Relaxed structures from a DFT study of these cases:
- C on O's site with added H near the interface of amorphous HfO2 on amorphous InGa3Zn2O8
- C on O's site near the interface of amorphous HfO2 on amorphous InGa3Zn2O8

They can include metastable forms and reference structures, such as a clean host or a free molecule. Learned potentials proposed many of the starting structures, and made any amorphous part.

A periodic cell (CGa30Hf40In10O159Zn20, charge +3, net moment 1 μB), relaxed in r2SCAN:
260
Lattice="11 0 0 0 11 0 0 0 25.96" pbc="T T T"
O 6.338 8.392 -0.001
Ga 0.87 4.855 0.227
O 0.625 1.319 0.341
Ga 1.836 9.348 0.545
O 4.293 10.986 0.648
O 4.517 5.745 0.708
O 0.657 7.959 0.752
O 10.27 5.823 0.948
O 3.481 8.466 0.912
Zn 4.77 1.889 0.999
In 9.722 2.445 1.08
O 7.693 9.969 1.344
Zn 7.278 0.861 1.74
O 1.837 5.507 1.711
O 7.193 5.882 1.693
Zn 7.11 7.978 1.8
In 9.782 9.851 1.847
O 1.013 10.35 1.904
Ga 1.39 1.293 2.105
O 6.232 2.613 2.13
Zn 5.751 4.572 2.101
Ga 4.518 9.768 2.095
O 3.148 2.017 2.159
O 0.584 3.038 2.346
Ga 0.499 6.782 2.282
O 9.107 7.804 2.297
O 9.334 0.881 2.473
Ga 8.899 5.59 2.517
In 3.46 6.778 2.463
O 8.89 3.714 2.551
Zn 2.638 3.831 2.68
O 5.252 8.064 2.847
O 5.763 0.048 2.991
O 1.681 7.87 3.181
O 4.255 4.888 3.345
O 3.329 10.155 3.449
Zn 7.571 2.826 3.63
O 10.577 5.79 3.567
Zn 4.032 0.992 3.687
Ga 1.485 9.687 3.716
Ga 0.171 4.06 3.867
O 1.173 0.761 4.039
O 10.323 9.656 4.005
O 8.131 6.081 4.238
In 10.09 0.799 4.509
In 9.108 7.931 4.47
Ga 6.753 10.613 4.457
O 1.903 4.26 4.55
Ga 5.51 7.832 4.69
O 7.14 8.853 4.669
O 3.488 6.891 4.822
O 8.018 0.955 4.926
O 10.251 2.943 5.012
O 6.61 3.543 5.084
Ga 3.482 5.039 5.111
O 3.694 1.932 5.266
Ga 7.234 5.176 5.52
O 1.655 9.404 5.596
O 5.876 6.384 5.735
O 5.902 0.164 6
In 1.914 1.216 6.016
Ga 2.792 8.075 6.018
Zn 5.085 2.867 6.119
O 4.598 8.668 6.319
O 9.77 7.894 6.447
O 10.839 0.336 6.599
Ga 7.456 1.061 6.748
Zn 0.023 9.334 6.659
Ga 10.467 3.366 6.775
O 4.023 4.484 6.804
Ga 4.758 10.336 7.125
O 8.034 5.126 7.196
O 10.582 5.137 7.187
O 1.105 2.686 7.321
O 3.086 0.044 7.449
Zn 5.661 7.231 7.413
O 6.288 2.255 7.558
O 9.115 2.293 7.564
Ga 9.16 6.568 7.564
O 2.086 7.455 7.622
Zn 1.134 5.806 7.846
O 8.308 10.748 7.824
Ga 9.92 0.64 8.241
O 7.408 7.574 8.236
In 7.707 3.546 8.604
Ga 4.271 4.677 8.654
O 0.409 9.747 8.689
O 5.749 10.229 8.682
Ga 7.466 9.344 8.819
O 4.552 6.718 8.95
Ga 2.173 10.382 8.899
Zn 1.843 2.702 9.012
Zn 5.436 1.501 9.166
O 10.143 6.826 9.206
O 3.842 2.941 9.306
O 6.067 4.67 9.282
O 2.406 5.452 9.39
Ga 2.834 7.423 9.364
O 3.331 9.191 9.716
O 1.875 0.84 9.945
Ga 10.687 8.559 9.934
O 9.887 1.064 10.116
O 7.142 1.986 10.05
O 8.921 9.24 10.092
In 6.32 6.544 10.176
O 8.789 4.041 10.467
Ga 9.447 5.768 10.59
O 6.399 8.676 10.587
Ga 4.887 9.823 10.627
O 1.317 7.584 10.672
O 4.838 0.646 10.788
O 1.478 3.253 10.885
Ga 8.232 0.901 11.025
Zn 0.475 0.375 11.146
Ga 1.675 5.111 11.06
In 3.317 1.973 11.208
O 8.082 6.726 11.265
Zn 6.943 3.387 11.518
O 10.883 5.229 11.608
Ga 8.002 8.659 11.649
O 4.998 5.52 11.777
O 10.993 9.572 11.779
In 10.236 3.038 11.901
C 5.247 4.326 12.009
O 7.963 10.578 12.281
Ga 1.03 8.158 12.444
O 4.583 9.295 12.41
O 8.008 2.087 12.56
O 4.268 3.563 12.569
O 2.688 0.816 12.782
O 10.857 1.232 12.847
O 2.178 5.765 12.754
Zn 9.962 10.367 13.319
O 10.646 7.34 13.364
O 7.755 8.23 13.42
Zn 5.954 8.715 13.533
Zn 3.396 10.183 13.536
O 1.195 3.417 13.588
O 9.65 4.097 13.661
Hf 0.154 5.42 13.748
O 2.187 8.533 13.834
Ga 2.825 4.241 13.861
Hf 7.37 0.861 14.141
Hf 1.472 1.421 14.216
O 4.191 5.288 14.617
Zn 9.003 7.462 14.625
Hf 3.24 7.079 14.782
O 5.67 1.86 14.891
O 0.337 10.637 14.88
O 8.764 10.634 14.881
O 7.038 4.651 14.979
O 5.01 7.91 15.027
O 6.047 10.393 15.141
O 1.627 5.706 15.219
O 8.494 2.099 15.347
O 3.068 2.908 15.329
Hf 5.325 3.805 15.331
O 2.916 10.915 15.344
O 9.976 5.867 15.466
Hf 8.821 4.111 15.563
O 0.616 1.829 16.01
Hf 9.888 0.806 16.15
Hf 4.681 0.546 16.308
O 7.987 7.731 16.281
Hf 1.318 9.511 16.313
Hf 6.243 8.751 16.508
O 2.643 7.847 16.55
O 10.892 8.009 16.689
O 10.911 4.015 16.926
Hf 0.537 6.042 16.956
Hf 1.851 2.991 17.168
O 5.42 4.095 17.233
O 8.323 4.43 17.502
O 4.774 9.834 17.51
O 10.318 10.345 17.505
O 6.034 1.215 17.666
O 5.467 7.263 17.69
O 3.525 1.832 17.782
Hf 9.149 8.496 17.849
O 9.478 1.794 17.908
O 2.099 4.896 17.917
O 7.489 9.731 17.941
O 2.148 10.176 17.906
Hf 6.807 5.694 18.084
Hf 3.601 8.149 18.476
O 1.085 1.846 18.667
Hf 10.016 3.667 18.822
O 10.68 5.814 18.801
O 8.177 6.94 18.834
Hf 5.291 2.825 18.897
O 1.657 7.636 19.045
Hf 10.188 0.475 19.3
Hf 6.587 0.085 19.36
Hf 2.709 0.558 19.372
O 6.079 4.77 19.608
O 3.791 6.444 19.639
O 10.128 8.464 19.6
O 6.983 2.145 19.849
Hf 1.764 5.708 19.887
O 4.69 0.978 19.968
O 3.456 9.489 20.036
O 8.761 4.541 20.095
O 0.659 3.997 20.238
O 0.866 10.787 20.199
O 8.486 10.85 20.167
O 9.902 2.136 20.456
O 4.162 3.451 20.452
Hf 9.471 6.468 20.484
Hf 0.913 8.8 20.63
O 6.241 9.826 20.968
O 2.386 1.666 21.146
Hf 4.687 5.342 21.259
O 0.397 6.787 21.269
Hf 7.641 3.349 21.38
O 8.156 7.703 21.398
Hf 0.59 2.413 21.533
O 2.615 5.585 21.721
Hf 4.431 9.084 21.882
Hf 8.188 9.649 21.886
O 5.325 7.211 21.979
O 10.347 9.521 21.97
Hf 4.209 2.059 22.087
O 6.598 4.918 22.073
O 2.342 8.429 22.105
O 9.101 5.57 22.369
O 6.233 2.183 22.502
O 4.238 10.999 22.514
O 4.218 4.017 22.933
O 8.703 2.833 22.997
Hf 7.254 6.684 22.963
O 0.487 3.554 23.125
Hf 1.651 6.758 23.11
O 0.453 0.989 23.204
O 7.251 8.722 23.52
O 8.742 10.771 23.535
Hf 10.749 10.196 23.813
O 0.335 8.207 23.946
O 3.181 1.734 24.028
Hf 9.637 4.431 23.951
O 4.311 8.942 24.008
Hf 7.104 2.2 24.436
O 3.143 6.389 24.381
O 0.333 5.803 24.523
O 5.829 5.997 24.471
Hf 3.932 10.872 24.566
O 6.077 0.311 24.662
Hf 1.269 2.219 24.663
O 8.569 6.453 24.655
Hf 4.15 4.508 24.856
O 1.91 10.278 24.924
O 8.05 3.89 25.158
Hf 7.526 9.999 25.187
O 5.421 3.003 25.401
Hf 10.22 7.378 25.417
Hf 4.673 7.484 25.374
O 10.691 3.498 25.527
O 2.338 3.846 25.493
O 9.652 9.419 25.548
Zn 7.214 5.485 25.809
O 8.203 1.231 25.88

A periodic cell (CGa30Hf40In10O159Zn20), relaxed in r2SCAN:
260
Lattice="11 0 0 0 11 0 0 0 25.96" pbc="T T T"
O 6.305 8.364 0.02
Ga 0.859 4.828 0.21
O 0.626 1.313 0.356
Ga 1.819 9.326 0.554
O 4.506 5.729 0.733
O 4.283 10.977 0.659
O 0.602 7.969 0.775
O 3.467 8.451 0.918
Zn 4.758 1.88 0.993
O 10.261 5.808 0.953
In 9.708 2.437 1.086
O 7.678 9.951 1.35
Zn 7.267 0.852 1.737
O 1.833 5.489 1.693
O 7.185 5.87 1.705
Zn 7.085 7.967 1.815
In 9.773 9.826 1.844
O 1.019 10.339 1.918
Ga 1.392 1.288 2.11
O 6.209 2.616 2.147
Zn 5.722 4.573 2.097
Ga 4.509 9.771 2.102
O 3.148 2.022 2.171
Ga 0.507 6.761 2.274
O 9.067 7.784 2.324
O 0.572 3.028 2.365
O 9.332 0.865 2.47
Ga 8.892 5.591 2.539
In 3.467 6.768 2.476
O 8.871 3.709 2.557
Zn 2.646 3.836 2.7
O 5.237 8.078 2.873
O 5.766 0.059 3.001
O 1.7 7.852 3.159
O 4.25 4.909 3.375
O 3.332 10.174 3.461
O 10.586 5.784 3.562
Zn 4.05 1.015 3.711
Zn 7.54 2.855 3.65
Ga 1.497 9.664 3.727
Ga 0.181 4.062 3.884
O 1.178 0.765 4.036
O 10.313 9.653 3.986
O 8.158 6.063 4.276
In 10.094 0.817 4.502
In 9.077 7.949 4.489
Ga 6.755 10.664 4.486
O 1.913 4.272 4.552
Ga 5.469 7.883 4.729
O 7.122 8.897 4.681
O 8.028 1.003 4.929
O 3.49 6.91 4.876
O 10.254 2.983 5.044
O 6.59 3.577 5.107
Ga 3.479 5.056 5.163
O 3.698 1.989 5.269
Ga 7.233 5.195 5.572
O 1.647 9.34 5.585
O 5.92 6.452 5.752
O 5.894 0.27 5.99
In 1.916 1.242 6.003
Ga 2.787 8.048 6.128
Zn 5.075 2.901 6.215
O 4.6 8.716 6.338
O 9.784 7.897 6.436
O 10.846 0.336 6.519
Zn 0.041 9.325 6.675
Ga 7.498 1.136 6.779
Ga 10.462 3.429 6.817
O 4.077 4.544 6.834
Ga 4.768 10.399 7.128
O 1.062 2.639 7.314
O 8.008 5.184 7.263
O 10.586 5.168 7.329
O 3.054 0.034 7.385
Zn 5.709 7.262 7.447
O 6.36 2.341 7.598
O 9.119 2.329 7.575
Ga 9.148 6.639 7.625
O 2.051 7.479 7.71
O 8.367 10.777 7.776
Ga 9.996 0.646 8.192
O 7.472 7.678 8.21
Zn 0.959 5.926 8.318
O 0.394 9.878 8.65
O 5.833 10.422 8.608
In 7.737 3.628 8.735
Ga 4.248 4.724 8.763
Ga 7.471 9.439 8.845
O 4.577 6.721 8.9
Ga 2.219 10.374 8.898
Zn 1.845 2.685 8.985
O 3.825 2.917 9.118
Zn 5.558 1.561 9.208
O 10.223 6.969 9.214
Ga 2.882 7.449 9.443
O 6.046 4.692 9.468
O 2.425 5.528 9.602
O 3.5 9.226 9.552
O 2.008 0.812 9.975
O 10.004 1.051 10.021
Ga 10.708 8.75 10.013
O 7.239 2.101 10.172
In 6.348 6.626 10.24
O 8.925 9.447 10.16
O 8.943 4.179 10.46
O 6.414 8.81 10.473
O 1.365 7.938 10.582
O 4.851 0.727 10.749
Ga 9.604 5.902 10.69
Ga 4.893 9.913 10.683
O 1.312 3.2 10.758
Ga 8.37 0.866 10.958
Zn 0.569 0.449 11.143
In 3.403 2.118 11.166
O 8.205 6.917 11.18
Ga 2.011 4.898 11.437
O 0.075 5.353 11.617
O 3.72 4.129 11.694
Ga 7.913 8.855 11.7
Zn 7.467 3.423 11.793
O 0.049 9.657 11.834
In 10.469 3.092 11.915
O 5.182 6.638 11.96
O 7.49 10.741 12.152
O 4.48 9.383 12.389
O 8.705 1.929 12.455
Ga 1.147 8.122 12.474
Ga 5.064 4.961 12.642
O 2.118 6.41 12.782
O 0.269 1.272 12.887
O 3.086 1.175 12.98
Zn 5.687 8.087 13.195
O 1.364 3.8 13.304
O 10.599 7.452 13.347
C 6.427 3.775 13.399
O 7.604 8.291 13.402
Zn 10.31 10.513 13.421
O 9.749 4.168 13.639
Zn 3.433 10.331 13.579
Hf 0.236 5.548 13.774
Hf 7.316 0.944 13.996
O 2.115 8.697 14.036
Hf 1.764 2.073 14.122
O 4.213 5.272 14.367
Zn 9.01 7.6 14.521
O 7.02 4.496 14.619
Hf 3.147 6.928 14.644
O 8.79 10.78 14.624
O 5.541 1.71 14.975
O 4.915 7.89 14.967
O 0.195 10.472 15.149
Hf 5.048 3.642 15.215
O 8.47 2.149 15.291
O 1.594 5.737 15.289
O 6.157 10.406 15.276
O 2.983 10.869 15.408
O 3.073 2.946 15.537
Hf 8.819 4.145 15.453
O 9.985 5.923 15.475
O 0.613 1.911 15.807
Hf 9.889 0.824 16.062
Hf 1.525 9.433 16.129
O 8.014 7.793 16.196
Hf 4.707 0.435 16.338
Hf 6.198 8.68 16.373
O 2.655 7.669 16.578
O 10.911 8.078 16.77
O 10.917 4.044 16.94
Hf 0.546 6.14 16.968
O 5.52 4.014 17.137
Hf 1.784 2.977 17.198
O 8.301 4.486 17.383
O 4.727 9.684 17.509
O 5.439 7.148 17.625
O 9.898 10.424 17.562
O 5.989 1.144 17.748
Hf 9.083 8.507 17.829
O 3.467 1.816 17.89
O 9.469 1.89 17.851
O 2.089 10.12 17.884
O 2.092 4.853 17.978
O 7.327 9.595 18.027
Hf 6.746 5.637 18.075
Hf 3.601 8.064 18.409
O 0.982 1.758 18.652
Hf 5.237 2.78 18.847
Hf 9.942 3.706 18.752
O 10.657 5.796 18.821
O 8.13 6.91 18.806
O 1.63 7.565 19.045
Hf 10.117 0.528 19.241
Hf 2.646 0.479 19.349
Hf 6.538 0 19.377
O 5.99 4.72 19.591
O 10.085 8.408 19.608
O 3.777 6.408 19.667
O 6.923 2.116 19.86
Hf 1.732 5.657 19.883
O 4.635 0.918 20.025
O 8.653 4.555 20.033
O 3.385 9.431 20.032
O 0.608 3.954 20.237
O 0.761 10.756 20.192
O 8.438 10.835 20.195
O 4.115 3.401 20.448
Hf 9.428 6.458 20.436
O 9.775 2.172 20.467
Hf 0.879 8.76 20.563
O 6.195 9.761 21.014
O 2.315 1.619 21.146
Hf 4.661 5.285 21.233
Hf 7.646 3.286 21.338
O 0.359 6.762 21.283
O 8.103 7.665 21.397
Hf 0.519 2.377 21.497
O 2.585 5.538 21.733
Hf 4.374 9.032 21.855
Hf 8.158 9.611 21.88
Hf 4.179 1.992 22.022
O 5.29 7.162 22.004
O 10.297 9.461 21.991
O 6.58 4.868 22.051
O 2.292 8.404 22.11
O 9.076 5.516 22.348
O 6.204 2.141 22.507
O 4.183 10.942 22.517
O 4.193 3.96 22.926
Hf 7.22 6.632 22.938
O 8.672 2.784 23.009
O 0.449 3.504 23.116
Hf 1.621 6.735 23.079
O 0.409 0.948 23.216
O 7.247 8.67 23.546
O 8.699 10.746 23.543
Hf 10.703 10.158 23.796
Hf 9.609 4.394 23.927
O 3.152 1.691 24.031
O 0.323 8.181 23.971
O 4.284 8.905 24.012
Hf 7.082 2.172 24.417
O 3.114 6.354 24.387
O 0.31 5.771 24.518
O 5.804 5.956 24.483
Hf 1.248 2.181 24.643
O 8.551 6.418 24.646
Hf 3.912 10.84 24.558
O 6.055 0.279 24.667
Hf 4.128 4.474 24.819
O 1.899 10.254 24.939
O 8.02 3.869 25.148
Hf 7.497 9.958 25.183
O 5.4 2.982 25.404
Hf 10.195 7.342 25.408
Hf 4.644 7.45 25.367
O 10.669 3.477 25.526
O 2.319 3.815 25.479
O 9.616 9.385 25.552
Zn 7.201 5.464 25.816
O 8.179 1.224 25.895

A periodic cell (CGa30Hf40In10O159Zn20, charge +1, net moment 1 μB), relaxed in r2SCAN:
260
Lattice="11 0 0 0 11 0 0 0 25.96" pbc="T T T"
O 6.308 8.365 0.015
Ga 0.854 4.836 0.212
O 0.619 1.315 0.362
Ga 1.818 9.332 0.555
O 4.504 5.733 0.725
O 4.285 10.979 0.66
O 0.608 7.967 0.767
O 10.256 5.813 0.947
O 3.466 8.455 0.917
Zn 4.757 1.883 0.997
In 9.71 2.437 1.091
O 7.676 9.954 1.348
Zn 7.265 0.852 1.742
O 1.829 5.492 1.695
O 7.185 5.874 1.702
Zn 7.086 7.97 1.815
In 9.769 9.829 1.85
O 1.011 10.339 1.92
Ga 1.389 1.288 2.117
O 6.208 2.615 2.148
Zn 5.727 4.573 2.097
Ga 4.508 9.771 2.104
O 3.145 2.021 2.172
Ga 0.502 6.765 2.274
O 9.071 7.787 2.323
O 0.571 3.028 2.37
O 9.326 0.866 2.475
Ga 8.891 5.588 2.538
In 3.462 6.768 2.477
O 8.866 3.708 2.555
Zn 2.643 3.836 2.699
O 5.236 8.075 2.869
O 5.765 0.057 3.007
O 1.695 7.854 3.162
O 4.251 4.905 3.37
O 3.328 10.173 3.46
Zn 7.541 2.85 3.649
O 10.583 5.782 3.56
Zn 4.048 1.012 3.707
Ga 1.494 9.664 3.728
Ga 0.183 4.063 3.889
O 1.175 0.76 4.041
O 10.312 9.651 3.996
O 8.156 6.058 4.276
In 10.092 0.814 4.506
In 9.076 7.944 4.488
Ga 6.752 10.655 4.491
O 1.916 4.269 4.557
Ga 5.471 7.872 4.723
O 7.12 8.887 4.683
O 8.028 0.989 4.939
O 3.49 6.904 4.87
O 10.251 2.976 5.041
O 6.599 3.56 5.115
Ga 3.486 5.049 5.162
O 3.7 1.977 5.271
Ga 7.231 5.185 5.567
O 1.649 9.345 5.59
O 5.912 6.435 5.744
O 5.9 0.252 6.006
In 1.919 1.231 6.005
Ga 2.786 8.044 6.117
Zn 5.081 2.883 6.208
O 4.601 8.704 6.34
O 9.779 7.892 6.439
O 10.841 0.333 6.531
Zn 0.032 9.326 6.662
Ga 7.499 1.121 6.784
Ga 10.463 3.41 6.814
O 4.084 4.527 6.834
Ga 4.771 10.384 7.137
O 1.067 2.634 7.316
O 7.999 5.172 7.266
O 10.58 5.153 7.311
O 3.062 0.032 7.394
Zn 5.705 7.256 7.434
O 6.358 2.324 7.608
O 9.121 2.314 7.586
Ga 9.15 6.619 7.613
O 2.058 7.46 7.7
O 8.36 10.768 7.799
Ga 9.991 0.632 8.207
O 7.465 7.653 8.216
Zn 0.971 5.906 8.275
O 0.398 9.868 8.649
O 5.825 10.389 8.631
In 7.736 3.613 8.723
Ga 4.257 4.705 8.752
Ga 7.479 9.413 8.848
O 4.582 6.699 8.894
Ga 2.22 10.364 8.895
Zn 1.838 2.675 8.99
O 3.821 2.907 9.139
Zn 5.556 1.558 9.217
O 10.233 6.938 9.202
Ga 2.886 7.43 9.427
O 6.048 4.661 9.499
O 2.426 5.505 9.588
O 3.494 9.209 9.553
O 2.003 0.799 9.978
O 9.988 1.036 10.048
Ga 10.724 8.717 9.99
O 8.948 9.383 10.148
O 7.235 2.106 10.191
In 6.349 6.611 10.223
O 8.979 4.144 10.448
O 6.432 8.786 10.486
O 1.369 7.902 10.572
Ga 9.621 5.876 10.667
Ga 4.905 9.899 10.656
O 4.872 0.717 10.766
O 1.301 3.181 10.771
Ga 8.356 0.87 10.975
Zn 0.564 0.43 11.146
In 3.396 2.086 11.164
O 8.207 6.86 11.182
Ga 1.989 4.891 11.4
O 0.084 5.345 11.62
O 3.681 4.1 11.729
Ga 7.952 8.786 11.685
Zn 7.516 3.468 11.767
O 0.072 9.637 11.83
In 10.457 3.077 11.932
O 5.162 6.636 11.94
O 7.586 10.672 12.168
O 4.495 9.382 12.373
O 8.609 1.933 12.506
Ga 1.156 8.1 12.458
Ga 4.918 5.017 12.685
O 2.128 6.392 12.789
O 0.213 1.264 12.886
O 3.041 1.131 12.962
Zn 5.69 8.087 13.174
C 6.533 4.11 13.312
O 10.604 7.452 13.349
O 1.344 3.767 13.352
O 7.604 8.253 13.396
Zn 10.345 10.431 13.437
O 9.733 4.174 13.636
Zn 3.429 10.305 13.565
Hf 0.24 5.545 13.764
Hf 7.41 0.789 14.014
O 2.111 8.705 14.024
Hf 1.733 2.024 14.119
O 4.191 5.297 14.429
Zn 8.994 7.573 14.532
O 7.028 4.401 14.584
Hf 3.128 6.978 14.67
O 8.845 10.65 14.704
O 5.66 1.81 14.833
O 4.918 7.91 14.954
O 0.277 10.54 15.127
O 6.17 10.438 15.24
O 8.532 2.082 15.274
Hf 5.016 3.675 15.255
O 1.582 5.761 15.3
O 3.026 10.858 15.411
O 3.125 2.869 15.531
Hf 8.931 4.073 15.523
O 9.964 5.926 15.458
O 0.625 1.934 15.834
Hf 9.928 0.806 16.094
O 7.987 7.786 16.211
Hf 1.535 9.454 16.154
Hf 4.75 0.503 16.265
Hf 6.184 8.703 16.378
O 2.672 7.714 16.58
O 10.901 8.084 16.751
O 10.829 4.041 16.904
Hf 0.493 6.137 16.954
O 5.428 4.055 17.137
Hf 1.796 2.973 17.205
O 8.189 4.519 17.31
O 4.732 9.764 17.476
O 5.422 7.209 17.633
O 9.949 10.416 17.58
O 5.984 1.197 17.712
Hf 9.074 8.52 17.827
O 3.451 1.85 17.91
O 9.467 1.894 17.869
O 2.084 10.143 17.898
O 2.034 4.851 17.962
O 7.338 9.636 17.998
Hf 6.731 5.685 18.076
Hf 3.593 8.111 18.425
O 0.963 1.813 18.661
Hf 10.009 3.687 18.818
O 10.649 5.791 18.818
O 8.118 6.929 18.816
Hf 5.231 2.806 18.866
O 1.626 7.599 19.053
Hf 10.104 0.528 19.267
Hf 6.527 0.029 19.361
Hf 2.66 0.501 19.36
O 5.976 4.739 19.578
O 3.761 6.421 19.645
O 10.072 8.411 19.605
O 6.922 2.13 19.858
Hf 1.727 5.688 19.881
O 4.645 0.94 20.012
O 8.648 4.543 19.99
O 3.413 9.469 20.027
O 0.764 10.778 20.192
O 8.425 10.847 20.19
O 0.606 3.971 20.261
Hf 9.418 6.456 20.439
O 9.789 2.178 20.488
O 4.109 3.415 20.458
Hf 0.853 8.779 20.578
O 6.194 9.777 20.993
O 2.327 1.627 21.148
Hf 4.652 5.301 21.233
Hf 7.649 3.301 21.35
O 0.348 6.77 21.279
O 8.113 7.671 21.406
Hf 0.531 2.37 21.526
O 2.581 5.558 21.724
Hf 4.378 9.05 21.862
Hf 8.143 9.621 21.883
Hf 4.183 2.015 22.045
O 6.569 4.88 22.038
O 5.286 7.176 21.992
O 10.291 9.48 21.984
O 2.292 8.417 22.094
O 9.059 5.485 22.322
O 6.208 2.159 22.506
O 4.195 10.96 22.52
O 4.19 3.98 22.93
Hf 7.21 6.638 22.938
O 8.673 2.786 23.015
O 0.459 3.51 23.126
Hf 1.623 6.748 23.084
O 0.411 0.955 23.218
O 7.227 8.681 23.537
O 8.695 10.75 23.542
Hf 10.699 10.166 23.802
Hf 9.607 4.401 23.932
O 3.154 1.703 24.031
O 0.32 8.191 23.963
O 4.278 8.915 24.012
Hf 7.083 2.179 24.425
O 3.112 6.364 24.384
O 0.308 5.779 24.512
O 5.804 5.967 24.477
O 8.557 6.421 24.624
Hf 3.911 10.849 24.564
O 6.054 0.287 24.667
Hf 1.249 2.188 24.659
Hf 4.126 4.483 24.831
O 1.895 10.266 24.941
O 8.017 3.88 25.147
Hf 7.493 9.964 25.186
O 5.398 2.988 25.405
Hf 10.195 7.349 25.407
Hf 4.642 7.46 25.369
O 10.666 3.481 25.528
O 2.316 3.821 25.485
O 9.613 9.389 25.549
Zn 7.202 5.478 25.813
O 8.18 1.228 25.896
